At the OFR2 level, InY2Pd3 in P4/mmm shows a V/N of 19.7 Å3/atom.

At the r2SCAN+rVV10 level, Pt2NiCuAl6 in P3m1 shows an enthalpy of formation of -0.74 eV atom⁻¹.

According to HLE17, W2MoS2Se2Te2 in P3m1 (+1.5% biaxial strain in the (0001) plane) has a theoretical energy band gap of 0.00 eV.

According to r2SCAN, La2S2Te in Immm has an enthalpy of formation of -2.29 eV atom⁻¹.

According to MACE-MPA-0 (machine-learned potential), ZrMoN2 in R-3m has a min. optical phonon freq. at Γ (imag. as negative) of -128.4 1/cm.

At the r2SCAN level, HfRh5 in Cmmm (at 2 GPa) shows a cell parameter a of 3.855 angstrom, a b-axis length of 11.71 angstrom, a c-axis length of 3.859 angstrom, a ρ of 13.21 g/cm³, an average nearest-neighbor distance of 2.699 angstrom and a minimum first-shell distance around Hf of 2.728 angstrom.

According to r2SCAN, V3Te4 in C2/m (+4.5% shear strain between [100] and [010]) has a density of states within about 0.2 eV of the Fermi energy of 0.544 states/eV per atom, a spin polarization ratio near the Fermi energy of 17.49 % and a largest on-site spin moment of 2.230 μ_B.

According to MGGAC, Ru2Co2Ag in I4mm (remark: doubtful) has a magnetization M of 0.81 μB/atom.

At the PET-OMAD-S+D3(BJ) (machine-learned potential) level, Hf3TeS5 in P31m shows an enthalpy of formation of -1.55 eV atom⁻¹.

According to PET-MAD-S 1.6 (machine-learned potential), bismuth orthoniobate in I4_1/amd has a stiffness matrix element C44 of 28.36 GPa, a Poisson's ratio (Hill) of 0.362, a longitudinal wave speed c_L in a polycrystal of 4.978 km/s, a polycrystalline shear wave velocity of 2.317 km/s and a θ_D^el of 310.7 K.

According to HSE06, bismuth oxide fluoride in R-3m (at 6 GPa) has a theoretical minimum vertical band gap of 4.488 eV. Experiment gives BiOF (P4/nmm) at ambient pressure a band gap of 3.6 eV (direct).

At the r2SCAN level, Hf2Mn2Zn in Immm shows an optical reflectivity at a wavelength of 589 nm of 56.64 %, a 589 nm refractive index of 3.083, an absorption index k at 589 nm of 3.430, a 193 nm refractive index of 1.317 and an absorption index k at 193 nm of 2.066.

According to PET-MAD-S 1.6 (machine-learned potential), Ir4Zn3Si in I4/mmm has a stiffness matrix element C44 of 105.4 GPa, a Poisson's ratio (Hill) of 0.299, a longitudinal wave speed c_L in a polycrystal of 4.845 km/s, a polycrystalline shear wave velocity of 2.593 km/s and a θ_D^el of 364.2 K.

According to PET-OMat-S (machine-learned potential), ordered CaS0.8Se0.2 in C2/m has an enthalpy of formation of -2.13 eV atom⁻¹.

According to MS2, Ca3Ag3BiP2 in P-6 has a V/N of 21.9 Å3/atom.

At the MVS level, osmium(VIII) oxide in I-42m (at 4 GPa) shows an effective mass of electrons of 1.71 m_e.